| Crystal | Symmetry | System | Theory | Remark | Result | experiment |
|---|---|---|---|---|---|---|
| NiAgCu2 | P-3m1 | - | LDA | - | density of states within about 0.2 eV of the Fermi level 0.510 states/eV per atom; mean Fermi velocity 5.553 10⁵ m/s; spin polarisation near the Fermi level -8.39 % | - |
| LaAuIn | P-62m | - | r2SCAN+SOC | - | density of states within about 0.2 eV of the Fermi level 0.435 states/eV per atom | - |
| Sn4Ge3 | C2/m | - | RPBE+SOC | doubtful | density of states within about 0.2 eV of the Fermi level 0.476 states/eV per atom | - |
| W7Mo | P-4m2 | +2% uniaxial strain parallel to [110] | PBEsol | doubtful | density of states within about 0.2 eV of the Fermi level 0.403 states/eV per atom | - |
| MgAl2CGe | P3m1 | - | PBE | - | density of states within about 0.2 eV of the Fermi level 0.200 states/eV per atom | - |
| MnNiP | P-62m | +0.8% biaxial strain in the (11-20) plane | PBEsol | - | density of states within about 0.2 eV of the Fermi level 0.603 states/eV per atom; spin polarisation near the Fermi level -62.65 %; largest spin moment on one atom 2.310 μB; energy relative to the unstrained cell 1.242 meV/atom; mean in-plane stress, positive in tension 2.546 GPa | - |
| CuNiSeTe | R3m | - | AM05 | - | density of states within about 0.2 eV of the Fermi level 0.612 states/eV per atom; mean Fermi velocity 5.490 10⁵ m/s | - |
| ZrNbTi2Si4 | Pmm2 | - | LDA | - | density of states within about 0.2 eV of the Fermi level 0.555 states/eV per atom | - |
| SrCu2Ge2 | I4/mmm | - | SCAN | - | density of states within about 0.2 eV of the Fermi level 0.301 states/eV per atom | - |
| Fe5Co4Pt | P4/mmm | - | LDA | - | density of states within about 0.2 eV of the Fermi level 0.865 states/eV per atom; spin polarisation near the Fermi level -55.17 %; largest spin moment on one atom 2.631 μB | - |
| NiAs-type SnCu | - | -0.5% uniaxial strain parallel to [0001] | PBEsol | - | density of states within about 0.2 eV of the Fermi level 0.309 states/eV per atom; mean Fermi velocity 11.37 10⁵ m/s; energy relative to the unstrained cell 0.214 meV/atom; uniaxial stress, positive in tension -0.817 GPa | - |
| YAl2Si2 | P-3m1 | -1.2% uniaxial strain parallel to [1-100] | r2SCAN | - | density of states within about 0.2 eV of the Fermi level 0.310 states/eV per atom; energy relative to the unstrained cell 1.059 meV/atom; uniaxial stress, positive in tension -1.380 GPa | - |
| WTa3N4 | P-3m1 | - | PBE | - | density of states within about 0.2 eV of the Fermi level 0.239 states/eV per atom | - |
| Zr6CuZn | Pm-3 | - | PBEsol | - | density of states within about 0.2 eV of the Fermi level 1.083 states/eV per atom | - |
| IrAgCd4Al2 | R3m | - | LAK | - | density of states within about 0.2 eV of the Fermi level 0.342 states/eV per atom | - |
| TiAuPdSn | F-43m | at p = 15 GPa | PBEsol | - | density of states within about 0.2 eV of the Fermi level 0.580 states/eV per atom | - |
| CdI2-type FeBr2 | P-3m1 | +1% uniaxial deformation along [11-20], cell otherwise fixed | LDA | - | density of states within about 0.2 eV of the Fermi level 0.885 states/eV per atom; mean Fermi velocity 1.193 10⁵ m/s; spin polarisation near the Fermi level -99.99 %; largest spin moment on one atom 3.478 μB; energy relative to the unstrained cell 0.695 meV/atom; uniaxial stress, positive in tension 0.820 GPa | unstrained FeBr2 (P-3m1): ordered moment = 4.2 μB (for Fe, 4.2 K) |
| NbRuMo2 | Fm-3m | - | r2SCAN | - | density of states within about 0.2 eV of the Fermi level 1.100 states/eV per atom | - |
| Mg2Ag3Zn | R-3m | - | LDA | - | density of states within about 0.2 eV of the Fermi level 0.361 states/eV per atom | - |
| Hg2F | P-3m1 | - | PBE | - | density of states within about 0.2 eV of the Fermi level 0.299 states/eV per atom; mean Fermi velocity 8.807 10⁵ m/s | - |
| C54 TiGe2 | Fddd | +3% shear strain between [001] and [010] | LDA | - | density of states within about 0.2 eV of the Fermi level 0.358 states/eV per atom | - |
| PdAu2Sn | F-43m | - | r2SCAN | - | density of states within about 0.2 eV of the Fermi level 0.349 states/eV per atom; mean Fermi velocity 9.133 10⁵ m/s | - |
| MnP-type FeP | Pnma | - | PBEsol | not the ground state | density of states within about 0.2 eV of the Fermi level 0.454 states/eV per atom; spin polarisation near the Fermi level -41.10 %; largest spin moment on one atom 0.376 μB | ordered moment = 0.46 μB (for Fe, 4.2 K, Fe I site) |
| TiCoGe | P-62m | +0.75% (0001) biaxial strain | PBEsol | - | density of states within about 0.2 eV of the Fermi level 0.936 states/eV per atom; largest spin moment on one atom 0.000 μB | - |
| LiPd2Mg | Fm-3m | - | PBEsol | - | density of states within about 0.2 eV of the Fermi level 0.189 states/eV per atom; mean Fermi velocity 10.68 10⁵ m/s | - |
| NbZrV2Si4 | Pmm2 | - | WC | - | density of states within about 0.2 eV of the Fermi level 0.696 states/eV per atom | - |
| AuGaSTe | Fmmm | at p = 1 GPa | r2SCAN | - | density of states within about 0.2 eV of the Fermi level 0.555 states/eV per atom | - |
| Hf2Zr2C3N | R3m | +1.5% uniaxial strain parallel to [0001] | LDA | - | density of states within about 0.2 eV of the Fermi level 0.165 states/eV per atom | - |
| AuCoSe2 | R3m | - | revPBE | - | density of states within about 0.2 eV of the Fermi level 0.884 states/eV per atom; mean Fermi velocity 3.444 10⁵ m/s | - |
| SnMoSe4 | P3m1 | - | LDA | doubtful | density of states within about 0.2 eV of the Fermi level 0.312 states/eV per atom | - |
| Ni3Fe | R-3m | -2.4% uniaxial strain parallel to [0001] | PBE | - | density of states within about 0.2 eV of the Fermi level 1.194 states/eV per atom; mean Fermi velocity 2.711 10⁵ m/s; spin polarisation near the Fermi level -65.16 %; largest spin moment on one atom 2.434 μB | unstrained Ni3Fe (Cu3Au type, Pm-3m): ordered moment = 2.99 μB (for Fe, ordered state) |
| Ti4Co5Ni | P4/mmm | +1.6% uniaxial strain along [100] | PBE | doubtful | density of states within about 0.2 eV of the Fermi level 1.118 states/eV per atom; spin polarisation near the Fermi level -9.32 %; largest spin moment on one atom 0.958 μB; energy relative to the unstrained cell 1.288 meV/atom | - |